{"formula": "Fm-3m LiCl(100) on F-43m LiZnN(100), fit 3", "xc": "r2SCAN+rVV10", "work of separation [J/m²]": 0.459, "shortest distance across [Å]": 1.85, "interface dipole [eV]": -0.672}
{"formula": "L12 NbRh3(110)/cubic PbTe(110) contact", "xc": "r2SCAN+rVV10 with HSE06 band edges", "remark": "this method failed a lab check: a barrier's change between two metals on one substrate", "hole barrier [eV]": 0.500}
{"formula": "orthorhombic CaSnO3(010)/cubic GaAs(100) heterojunction, coincidence cell 2", "xc": "r2SCAN+rVV10 with HSE06 band edges", "valence offset (film less substrate) [eV]": -2.72, "conduction offset (film less substrate) [eV]": 0.182}
{"formula": "α-CaF2(111) on a tetragonal BaO2(001) substrate, coincidence cell 2", "xc": "r2SCAN+rVV10", "work of separation [J/m²]": 0.333, "shortest distance across [Å]": 2.57, "interface dipole [eV]": -0.0204}
{"formula": "P63/mmc MoSe2(0001) on R-3m Sb2Te3(0001)", "xc": "r2SCAN+rVV10 with HSE06 band edges", "valence offset (film less substrate) [eV]": -0.458, "conduction offset (film less substrate) [eV]": 0.731}
{"formula": "orthorhombic Cu2CdGeS4(110) on an orthorhombic RuAs2(010) substrate", "xc": "r2SCAN+rVV10", "work of separation [J/m²]": 0.763, "shortest distance across [Å]": 2.36, "interface dipole [eV]": -0.288}
{"formula": "cubic CaS(100)/tetragonal AgInS2(101) heterojunction", "xc": "r2SCAN+rVV10 with HSE06 band edges", "valence offset (film less substrate) [eV]": -0.339, "conduction offset (film less substrate) [eV]": 1.60}
{"formula": "Al0.6875Ga0.3125N/Al0.125Ga0.875N on GaN(0001)", "xc": "HSE06 + SOC", "electron barrier from the first layer into the second [eV]": -0.684, "computed first layer's gap [eV]": 4.45, "computed second layer's gap [eV]": 3.47}
{"formula": "Mg on amorphous Al2O3", "xc": "r2SCAN with HSE06 band edges", "remark": "a learned potential made the glass; doubtful", "hole barrier [eV]": 4.96}
{"formula": "tetragonal Zr2Si(001) on a tetragonal MgF2(100) substrate", "xc": "r2SCAN+rVV10", "remark": "this method failed a lab check: work of separation", "work of separation [J/m²]": 0.895}
{"formula": "orthorhombic perovskite NaMgF3(101) on a cubic LaAlO3(100) substrate", "xc": "r2SCAN+rVV10", "work of separation [J/m²]": 1.94, "shortest distance across [Å]": 1.84, "interface dipole [eV]": -1.72}
{"formula": "orthorhombic perovskite YScO3(100) on a cubic SrTiO3(110) substrate", "xc": "r2SCAN+rVV10", "work of separation [J/m²]": 2.82, "shortest distance across [Å]": 1.98, "interface dipole [eV]": -0.283}